orthorhombic Zn₂SnGeAs₄ in Ama2, orthorhombic by SevenNet-0 (machine-learned potential) → formation enthalpy -0.16 eV per atom
tetragonal TiTa₃Nb₂Ru₆ in P4mm, tetragonal by r2SCAN → formation enthalpy -0.42 eV per atom
triclinic Cu₄SiGeS₆ in P1, triclinic by PET-OMat-S (machine-learned potential) → formation enthalpy -0.39 eV per atom
orthorhombic TiIr₂B₄ in Immm, orthorhombic by MS-PBEl (remark: doubtful: it includes the strain energy of another functional's geometry) → formation enthalpy -0.48 eV per atom
CuGa2PSe2 in I-4m2 by WC (remark: doubtful: it includes the strain energy of another functional's geometry) → formation enthalpy -0.42 eV per atom
Pd3In2 in Fddd by SevenNet-l3i5 (machine-learned potential) → formation enthalpy -0.36 eV per atom
orthorhombic YZn₄In in Cmmm, orthorhombic by PET-OMat-S (machine-learned potential) → formation enthalpy -0.25 eV per atom
monoclinic Y₃Ni₄Zn₂ in C2/m, monoclinic by AM05 (remark: doubtful: it includes the strain energy of another functional's geometry) → formation enthalpy -0.31 eV per atom
orthorhombic Nb₂Ga₃ in Cmcm, orthorhombic by PBEsol → formation enthalpy -0.17 eV per atom
rhombohedral Co₄Pd in R3̄m, rhombohedral by PBEsol → formation enthalpy 0.09 eV per atom
cubic Cs₂ThCl₆ in Fm3̄m, cubic by PBEsol → formation enthalpy -2.21 eV per atom [observed: Cs2ThCl6 (P-3m1): formation enthalpy = -508.7 kcal/mol, or -2.451 eV/atom (298 K, solution calorimetry)]
rhombohedral SrPbF₆ (strontium hexafluoroplumbate) in R3̄, rhombohedral by HSE06 (remark: doubtful: it includes the strain energy of another functional's geometry) → formation enthalpy -2.74 eV per atom
rhombohedral V₃Ru₃Ga₂ in R3m, rhombohedral by PBEsol → formation enthalpy -0.37 eV per atom
cubic BaCaSc₄O₈ in F4̄3m, cubic by SCAN (remark: doubtful: it includes the strain energy of another functional's geometry) → formation enthalpy -3.64 eV per atom
La2IrRu2Ni in C2/m by RPA@r²SCAN → formation enthalpy -0.29 eV per atom
trigonal CuZnO₂ in P3m1, trigonal by r²SCAN+D3(BJ) (remark: doubtful: it includes the strain energy of another functional's geometry) → formation enthalpy -1.01 eV per atom
trigonal SrLaZn₂Si₂ in P3̄m1, trigonal by LAK (remark: doubtful: it includes the strain energy of another functional's geometry) → formation enthalpy -0.56 eV per atom
monoclinic Hg₆S₂SeTe₃ in C2/m, monoclinic by PET-OMat-S (machine-learned potential) → formation enthalpy 0.03 eV per atom
rhombohedral Ti₂BiAs in R3̄m, rhombohedral by HSE06 → formation enthalpy -0.56 eV per atom
Ta8BP3 in P422 by r2SCAN → formation enthalpy -0.65 eV per atom
orthorhombic VAg₂ in Immm, orthorhombic by HSE06 (remark: not the ground state; doubtful) → formation enthalpy 0.53 eV per atom
hexagonal ZrVS₂Se₂ in P6̄m2, hexagonal by rVV10 → formation enthalpy -0.95 eV per atom
monoclinic Ba₂Au₆MgTl₅ in Pm, monoclinic by PET-MAD-S 1.6 (machine-learned potential) → formation enthalpy -0.42 eV per atom
TaMo2Ni in R-3m by PBEsol → formation enthalpy 0.28 eV per atom